DFT results

At the a collision-limit estimate on CCSD(T)//PBE0-D3(BJ) level, the gas-phase reaction SnCl(NH2)3 → SnCl(NH2)2 + NH2 (remark: not checked against measurements) shows a log10 k∞ (s⁻¹), upper bound, 200 °C of -14.9, a log10 k∞ (s⁻¹), upper bound, 300 °C of -9.1 and a log10 k∞ (s⁻¹), upper bound, 400 °C of -4.9.